1. ordered Mg0.75Hg0.25 [Pm-3m]: r²SCAN density 5.50 g/cm³, energy above competing phases 33 meV/atom, cohesive energy 1.55 eV/atom, states at Fermi level 0.35 per eV per atom
2. Nd3Au3As4 [I-43d]: r²SCAN density 9.63 g/cm³, energy above competing phases 90 meV/atom
3. Li3In3Ge2 [P6_3/mcm]: r²SCAN density 5.40 g/cm³, energy above competing phases 227 meV/atom, cohesive energy 2.57 eV/atom, states at Fermi level 0.33 per eV per atom
4. HgCd2Ga2As2Se2S [Imm2]: r²SCAN density 5.87 g/cm³, cohesive energy 2.72 eV/atom
5. ordered Sn0.5Ge0.5Se [R3m]: r²SCAN density 5.24 g/cm³, energy above competing phases 33 meV/atom, cohesive energy 3.36 eV/atom
6. GaN [P6cc]: r²SCAN density 4.94 g/cm³, cohesive energy 4.26 eV/atom [measured: GaN (hexagonal, P63mc): density 6.1 g/cm³ (293 K); GaN (wurtzite, P63mc): cohesive energy 4.48 eV per atom]
7. YAcSb2Te2 [P4mm]: r2SCAN+rVV10 density 7.31 g/cm³, energy above competing phases 42 meV/atom, cohesive energy 4.50 eV/atom, states at Fermi level 0.23 per eV per atom
8. Ta3O7F [Cmmm]: r²SCAN density 8.44 g/cm³, energy above competing phases -1 meV/atom, cohesive energy 7.22 eV/atom
9. Ca9Pd [P6_3/mcm]: r²SCAN density 1.93 g/cm³, energy above competing phases 18 meV/atom, cohesive energy 2.44 eV/atom, states at Fermi level 0.89 per eV per atom
10. YAgO2 [R-3m]: r²SCAN density 6.67 g/cm³, energy above competing phases 136 meV/atom, cohesive energy 5.51 eV/atom
11. Ag2Zn2SiO5 [C2]: r²SCAN density 6.04 g/cm³, energy above competing phases 64 meV/atom, cohesive energy 4.32 eV/atom
12. In3SnO6 [R-3]: r²SCAN density 6.88 g/cm³, energy above competing phases 107 meV/atom, cohesive energy 4.45 eV/atom, states at Fermi level 0.09 per eV per atom
13. Pd9In7Se4 [R-3m]: r2SCAN+rVV10 density 8.91 g/cm³, energy above competing phases 100 meV/atom, cohesive energy 3.97 eV/atom, states at Fermi level 0.34 per eV per atom
14. Li2Sn(OH)6·2H2O [P2_1/c]: r2SCAN+rVV10 density 2.75 g/cm³, energy above competing phases -9 meV/atom, cohesive energy 3.91 eV/atom
15. K2FeV2O7 [P-42_1m]: r2SCAN+U density 2.84 g/cm³, energy above competing phases -4 meV/atom
16. α-La2S3: r2SCAN+rVV10 density 4.98 g/cm³, energy above competing phases -77 meV/atom, cohesive energy 6.08 eV/atom [measured: density 4.93 g/cm³ (type A); La2S3 (phase not stated): cohesive energy 6.04 eV per atom (heats of formation)]
17. CsGaP [P4_2/mcm]: r²SCAN density 2.70 g/cm³, energy above competing phases 144 meV/atom, cohesive energy 2.69 eV/atom
18. Os3Al3Ge2 [P4/mmm]: r²SCAN density 11.83 g/cm³, cohesive energy 5.65 eV/atom, states at Fermi level 0.135 per eV per atom
19. K4Al4Sn19 [I-43m]: r2SCAN+rVV10 density 4.96 g/cm³, cohesive energy 3.30 eV/atom
20. GaGeTe [R-3m]: r2SCAN+rVV10 density 5.40 g/cm³, energy above competing phases -3 meV/atom, cohesive energy 3.48 eV/atom [measured: density 5.46 g/cm³ (rhombohedral, calculated from lattice parameters, X-ray)]
21. W2Mo2P3Te2 [R3m]: r2SCAN+D4 density 9.42 g/cm³, states at Fermi level 0.331 per eV per atom
22. Mg2CoH6 [Fm-3m]: r²SCAN density 2.96 g/cm³, energy above competing phases 39 meV/atom, cohesive energy 2.70 eV/atom, states at Fermi level 0.12 per eV per atom
23. Cd4OS3 [Pmn2_1]: r²SCAN density 5.14 g/cm³, energy above competing phases 37 meV/atom, cohesive energy 2.87 eV/atom
24. LaP [P6_3/mmc]: r²SCAN density 5.01 g/cm³, energy above competing phases 39 meV/atom, cohesive energy 5.44 eV/atom [measured: LaP (Fm-3m): density 5.22 g/cm³, cohesive energy 1050 kJ/mol (heats of formation)]